Calculated properties

[r²SCAN] tetragonal Al2RuLi (space group P4/mmm): enthalpy of formation = -0.53 eV atom⁻¹
[r²SCAN] elpasolite Cs2NaBiF6 (space group Fm-3m): enthalpy of formation = -2.86 eV atom⁻¹
[r²SCAN] trigonal ordered CuSe0.5S0.5 (space group P3m1): enthalpy of formation = -0.14 eV atom⁻¹
[r²SCAN+rVV10] orthorhombic RhK2P2 (space group Cmcm), spin polarization neglected: enthalpy of formation = -0.36 eV atom⁻¹